crystal	space group	theory	theoretical minimum direct energy gap [eV]
YCrGeO5	C2/c, monoclinic	r²SCAN+U	2.94